Simulation summary

HSE06 on r2SCAN geometries gives a Zn atom (bonded to 4 O; 3.35 Å from the defect) at an O vacancy holding two H (charge +2; as one H on metal and a hydroxyl; the missing O was bonded to 4 In; nearest metals In at 2.2 Å, In at 2.2 Å, In at 2.5 Å, Zn at 3.0 Å and In at 3.1 Å) in amorphous oxide with a metal composition of In:Ga:Zn = 2:1:3 (remark: such values missed their lab check; a learned potential made the glass; includes a lasting rearrangement of the glass) a ⁶⁷Zn quadrupole coupling constant (C_Q) of 20.5 MHz.
r2SCAN+rVV10 on r2SCAN geometries gives an extra Ga atom in amorphous Ta3N5 (charge +3, Fermi level at mid-gap, mean over cells' lowest sites) (remark: not checked against measurements; a learned potential made the glass) a solution energy relative to bulk Ga of -2.09 eV and a solution energy relative to a free gallium atom of -5.12 eV.
rev-vdW-DF2 gives c-C(CH)CCCCH(O)/Ir(100) (remark: this method missed its lab check) an E_form (ref. CH4(g), H2O(g), H2(g)) of 8.35 eV.
ωB97M-V/SMD//B3LYP-D4 gives aqueous hydrolytic cleavage of Si-N in SiF2-NH within the SiF2NH(SiH2NH) ring, a model for silicon nitride (model with 3 extra explicit waters, reacting associatively in pure water) (remark: this method missed its lab check) a ΔG of the reactant complex vs. separated reactants (25 °C) of 23.7 kJ mol⁻¹, a ΔG_TS1 relative to the sum of the isolated reactants (Si–O bond making, T = 25 °C) of 25.5 kJ mol⁻¹, a relative Gibbs energy of intermediate 1 (adduct, 25 °C, separated reactants = 0) of 23.6 kJ mol⁻¹, a ΔG(TS2, 3 H transfers) vs. separated reactants at 25 °C of 27.6 kJ mol⁻¹, a Gibbs energy ΔG of the 2nd intermediate (addition complex) relative to the infinitely separated reactants at 25 °C of -72.1 kJ mol⁻¹ and a Gibbs free energy change from the isolated reactants to transition state 3 (silicon–nitrogen bond scission) at 25 °C of -70.8 kJ mol⁻¹.